Sr4Zn (Pm-3m), neutral Zn vacancy defect (Vac_{Zn}), supercell size: 35 atoms by DFT-r2SCAN => mean outward relaxation of the nearest neighbours around the defect -0.048 Å, displacement d_max of the most displaced host atom 0.048 Å
epsilon-dititanium nitride (P42/mnm), vanadium incorporated on the Ti sublattice, 25% V substitution by HSE12 (remark: doubtful: the average over energy may be far from the value at the Fermi level itself, and can even change the other way) => density of states within about 0.4 eV of the Fermi energy 0.358 states/eV per atom
P2Ru2Tb (I4/mmm) by PBEsol+U+SOC => density of states within about 0.2 eV of the Fermi energy 0.390 states/eV per atom, maximum local spin moment 5.876 μB, maximum absolute local orbital moment 1.329 μB
pyrite-type zinc peroxide (1 1 0), film 5.2 angstroms in thickness by DFT-HSE06 => surface energy 1.36 J/m^2
Ba2Ir2SnSi (P4mm), neutral Ir vacancy, 24-atom cell by HSE12s => density of states within about 0.4 eV of the Fermi energy 0.503 states/eV per atom
ordered ScSe0.25S0.75 (P63/mmc), neutral Sc vacancy defect (Vac_{Sc}) (next to 3 S and 3 Se), supercell size: 48 atoms by DFT-r2SCAN => density of states within about 0.4 eV of the Fermi energy 0.443 states/eV per atom
Ni5Si (0 0 1) (Pmmn), film 9.8 angstroms in thickness by DFT-r2SCAN => net magnetization 0.33 μB per atom
B2 AlIr, Au incorporated on the Al sublattice (Au_{Al}), 1-in-16 replacement by DFT (LDA) => density of states within about 0.4 eV of the Fermi energy 0.224 states/eV per atom